{"formula": "Pt3Pd2In", "sg": "Fddd", "case": "external pressure of 2.5 GPa", "xc": "PBEsol", "near-Fermi-level density of states (DOS, window half-width ≈ 0.4 eV) [states/eV per atom]": 0.820}
{"formula": "C18H14N2S4", "sg": "P21/c", "case": "-1% biaxial strain in the (100) plane", "xc": "HSE06+D3(BJ)", "calculated minimum direct energy gap [eV]": 3.145, "E(ε) − E(0) [meV atom⁻¹]": 0.137, "⟨σ_∥⟩ (tension positive) [GPa]": -0.236}
{"formula": "MgTiCl6", "sg": "R-3", "xc": "r²SCAN", "median optical transition energy [eV]": 5.367}
{"formula": "MgPdAu6", "sg": "I4/mmm", "xc": "v2-sregTM", "optical reflectance for 589 nm light [%]": 60.16, "589 nm refractive index": 1.711, "imaginary refractive index (589 nm)": 3.135, "193 nm refractive index": 1.413, "imaginary refractive index (193 nm)": 1.486}
{"formula": "CoIn3", "sg": "P42/mnm", "case": "+0.8% (100) biaxial strain", "xc": "PBEsol", "calculated energy band gap [eV]": 0.00}
{"formula": "PbSnZn2Te4", "sg": "C2/m", "xc": "BLYP", "near-Fermi-level density of states (DOS, window half-width ≈ 0.2 eV) [states/eV per atom]": 0.229}
{"formula": "V5MnFe4", "sg": "P4/mmm", "xc": "rVV10", "local orbital moment on the most magnetic species [Bohr magnetons]": 0.019, "Poisson's ratio (Hill)": 0.342, "longitudinal acoustic velocity (polycrystalline average) [km s⁻¹]": 6.571, "v_t (polycrystal) [km s⁻¹]": 3.223, "elastic-constant Debye temperature T_D [K]": 470.1}
{"formula": "Sn3O4", "sg": "P21/c", "xc": "LDA", "bulk modulus B [GPa]": 45}
{"formula": "NaBa3Ta2O9", "sg": "P-3m1", "xc": "PBEsol", "lowest optical-branch frequency at the BZ center (negative for an imaginary mode) [cm-1]": 49.44}
{"formula": "Zn3InAlSe6", "sg": "R3", "xc": "r²SCAN", "formation energy [eV atom⁻¹]": -0.84}
{"formula": "BaPbTeO6", "sg": "P312", "xc": "r2SCAN+D3(BJ)", "electron effective mass m* [m_e]": 0.47}
{"formula": "C6H14Cl4CoP2", "sg": "P21/c", "xc": "LDA", "remark": "doubtful: it includes the strain energy of another functional's geometry", "formation energy [eV atom⁻¹]": -0.41}
{"formula": "ramsdellite TiO2", "sg": "Pnma", "case": "+2% biaxial strain in the (100) plane", "observed": "unstrained TiO2 (phase not stated): refractive index 2.58; unstrained TiO2 (rutile, P42/mnm): exciton binding energy 4 meV", "xc": "G0W0+BSE", "binding energy of the lowest Q = 0 exciton [eV]": 0.546, "photon energy of the first optically allowed exciton resonance [eV]": 3.553, "index of refraction at 589 nm (excitons included)": 2.498}
{"formula": "RuAl5", "sg": "P-3m1", "xc": "MACE-MPA-0 (machine-learned potential)", "formation energy [eV atom⁻¹]": -0.16}
{"formula": "ordered SnZnSe0.5Te1.5", "sg": "R-3m", "xc": "PET-OMAD-S (machine-learned potential)", "bulk modulus B [GPa]": 54}
{"formula": "LuGa3", "sg": "I4/mmm", "xc": "PBEsol", "near-Fermi-level density of states (DOS, window half-width ≈ 0.4 eV) [states/eV per atom]": 0.465}
{"formula": "CH3Br", "sg": "P21/c", "xc": "rVV10", "average first-shell bond length around the Br site [Å]": 1.982}
{"formula": "Fe7Co", "sg": "Fm-3m", "xc": "HSE06", "formation energy [eV atom⁻¹]": 0.04}
{"formula": "Cu2ZnTiS2Se2", "sg": "Fmm2", "xc": "BEEF-vdW", "atomic volume [Å3/atom]": 21.3}
{"formula": "Ba2HfGeO6", "sg": "P4/mmm", "case": "[100] axis strained uniaxially by +2%", "xc": "LDA", "E(ε) − E(0) [meV atom⁻¹]": 4.403, "uniaxial stress σ (positive in tension) [GPa]": 5.485}
{"formula": "K5AuBi2", "sg": "R-3m", "xc": "MACE-MPA-0 (machine-learned potential)", "lowest optical-branch frequency at the BZ center (negative for an imaginary mode) [cm-1]": 28.35}
{"formula": "CuH", "sg": "P63mc", "case": "-2.4% biaxial strain in the (0001) plane", "xc": "PBEsol", "E(ε) − E(0) [meV atom⁻¹]": 4.596, "⟨σ_∥⟩ (tension positive) [GPa]": -3.861}
{"formula": "ordered Sr0.5Ca0.5CuO2", "sg": "I4/mmm", "xc": "r2SCAN+SOC", "near-Fermi-level density of states (DOS, window half-width ≈ 0.2 eV) [states/eV per atom]": 0.184}
{"formula": "Cr2Se3", "sg": "P-31c", "case": "+3% (0001) biaxial strain, out-of-plane dimension fixed", "xc": "PBEsol+DMFT", "maximum PM-phase persistent d-shell moment [Bohr magnetons]": 3.374, "highest instantaneous on-site magnetic moment of the d electrons [Bohr magnetons]": 3.588}